Calculated properties

Within HSE, a Si dangling bond (backed by three Si, a centre of the Pb family) near the interface of SiO2 on (001) silicon (model 4) (1.3 Å into the Si from interface 1, Fermi level at the VBM of Si, against H2 molecules) (remark: one site in one model; not checked against measurements) is found to have a formation energy relative to the H-passivated site (q = +1) of 1.32 eV, a formation energy relative to the H-passivated site (q = 0) of 1.16 eV and a formation energy relative to the H-passivated site (q = -1) of 2.15 eV. Within HISS, a Si dangling bond (three Si back bonds) near the interface of HfO2/SiO2/Si(001) (0.6 Å into the Si from interface 1, the upper (001) face of Si against SiO2, Fermi level at the VBM of Si, against H2 molecules) (remark: one site in one model; not checked against measurements) is found to have a formation energy relative to the H-passivated site (q = +1) of 1.18 eV, a formation energy relative to the H-passivated site (q = 0) of 1.24 eV and a formation energy relative to the H-passivated site (q = -1) of 2.40 eV. Within r²SCAN, a Si dangling-bond defect with one Si-Ge and two Si-Si back bonds near the interface between nitrided SiO2 and (110)-oriented Si0.75Ge0.25 epitaxially strained to Si (0.7 Å into the Si0.75Ge0.25 from interface 1, Fermi level at the VBM of Si0.75Ge0.25, against H2 molecules) (remark: one site in one model; not checked against measurements) is found to have a formation energy relative to the H-passivated site (q = +1) of 1.38 eV, a formation energy relative to the H-passivated site (q = 0) of 1.10 eV and a formation energy relative to the H-passivated site (q = -1) of 1.55 eV. Within HISS, a Si3≡C• dangling bond near the SiO2/4H-SiC(11-20) interface (0.9 Å into the 4H-SiC from interface 1, Fermi level at the VBM of 4H-SiC, against H2 molecules) (remark: one site in one model; not checked against measurements) is found to have a formation energy relative to the H-passivated site (q = +1) of 2.32 eV, a formation energy relative to the H-passivated site (q = 0) of 2.23 eV and a formation energy relative to the H-passivated site (q = -1) of 4.56 eV. Within r²SCAN, a Si dangling bond (backed by three N) near the interface of SiO2 on Si3N4 (model 2) (5.4 Å into the amorphous Si3N4 from interface 1, Fermi level at the VBM of amorphous Si3N4, against H2 molecules) (remark: one site in one model; the defect moves or rebonds away from this site; not checked against measurements) is found to have a formation energy relative to the H-passivated site (q = -1) of 2.01 eV.